r2SCAN meta-GGA predicts that SmMo2Si2C (P4/mmm) (remark: 4f moments left out) has a net magnetic moment μ of 0.00 μ_B/atom.

r2SCAN+D4 gives (POBr3)(P4O9) (#8) a net magnetic moment μ of 0.00 μ_B/atom.